Simulation summary

PBEsol run on Co3Ni4 (I4/mmm, #139), at 6 GPa finished: DOS within ~0.2 eV of E_F = 1.056 states/eV per atom, spin polarization around the Fermi energy = -71.07 %, maximum local spin moment = 1.631 μ_B
LDA run on Ni8W (I4/mmm, #139) finished: DOS within ~0.2 eV of E_F = 1.144 states/eV per atom